Calculated properties

r2SCAN gives TiAl14 (P42/mnm) a colour CIELAB (L*) of 91, a colour CIELAB (a*) of 1, a colour CIELAB (b*) of -1 and a colour CIELAB (C*) of 1.

r2SCAN predicts that Ca₅PdZn₄ (P4/mmm) has a reflectance (450 nm) of 50 %, a reflectance (550 nm) of 51 %, a reflectance (633 nm) of 70 % and a reflectance (650 nm) of 73 %.

r2SCAN gives Pd₅TlTe (P4/mmm) a nearest neighbours (Pd–Te) of 2.67 Å, a nearest neighbours (Pd–Pd) of 2.87 Å and a nearest neighbours (Pd–Tl) of 2.87 Å.

r2SCAN+U+rVV10 gives TlHoCoCl₆ (P312) a net moment without 4f moments of 0.00 μB per formula unit.

r2SCAN predicts that Ca₂Co₄Ge₃P (P4mm) has a nearest neighbours (Co–P) of 2.20 Å, a nearest neighbours (Co–Ge) of 2.30 Å, a nearest neighbours (Ca–Co) of 3.07 Å and a nearest neighbours (Ca–Ge) of 3.08 Å.

r2SCAN+rVV10 gives CdAl4S7 (Pmn21) an electron mass (along a) of 0.39 m_e, an electron mass (along b) of 0.42 m_e and an electron mass (along c) of 0.71 m_e.

r2SCAN predicts that lanthanum pentaborate (P2₁/c) has an electrons per atom (filled shells, O 2p) of 4.9 and a band centre from the valence band top (filled shells, O 2p) of -3.04 eV.

r2SCAN predicts that K₃HS₂O₈ (C2/c) has a shear modulus of 15.0 GPa, a Young's modulus of 38.3 GPa, a Poisson ratio of 0.28, a density of 2.62 g/cm³, a hydrostatic bulk modulus of 28.9 GPa and a universal anisotropy index of 0.76. In the lab, it shows a density of 2.59 g/cm³ (monoclinic).

r2SCAN+U shifted to the HSE06 gap predicts that LiRaFeF₆ (P312) has a refractive index at 589 nm (across c) of 1.50 and a refractive index at 589 nm (along c) of 1.51.

r2SCAN shifted to the HSE06 gap gives CaScGa (Pnma) a refractive index at long wavelengths of 5.50, an electronic permittivity of 30.2, a refractive index at 589 nm of 2.82, a birefringence at long wavelengths of 0.092, a birefringence at 589 nm of 0.321 and an onset of direct absorption at 1 per μm of 0.54 eV.

r2SCAN gives CdAl4As4S (R3m) a mean electron mass of 0.37 m_e.

r2SCAN+rVV10 predicts that Ni(H₂PO₂)₂·6H₂O (C2/c) has an other spins edge below the valence band top of 0.28 eV and an other spins edge above the conduction band bottom of 1.30 eV.

r2SCAN+rVV10 predicts that K₂AgBr₃ (Pnma) has a field gradient Vzz (Ag) of -0.61 ×10²¹ V/m² and a field gradient's asymmetry (Ag) of 0.46.

r2SCAN+rVV10 predicts that C₆H₄PbS₂ (P2₁/c) has an energy above hull of 177 meV/atom, a cohesive energy of 5.01 eV/atom, a density of 3.45 g/cm³ and a formation energy with spin-orbit coupling of -0.008 eV/atom.

r2SCAN predicts that L21 Ni₂MnIn has an absorption of a small sphere in water (400 to 700 nm) of 21 μm²/μm³ and an absorption of a small sphere in water (700 to 1350 nm) of 8.4 μm²/μm³.

r2SCAN gives Sr₂MgHfS₅ (Cmc2₁) an energy above hull of 41 meV/atom, a cohesive energy of 4.98 eV/atom, a density of 4.20 g/cm³ and a formation energy with spin-orbit coupling of -2.044 eV/atom.